Calculated properties

Crystal & Symmetry & System & Theory & Remark & Binding energy of the complex (positive if association is favoured) [eV] \\
\hline
Ru & P63/mmc & C-H pair (interstitial C and interstitial H), 96-site supercell, 2.39 Å apart, sharing 3 host neighbours, C beside 6 Ru, H beside 6 Ru & r²SCAN & not checked against measurements & -0.122 \\